Computed values

Formula	Symmetry	Theory	Remark	E_mix (ref. Rb₂TlInO₄ and Cs₂TlInO₄, both P2/m) [meV/atom]
CsInO₄RbTl	P2/m	WC	doubtful: it includes the strain energy of another functional's geometry	1.012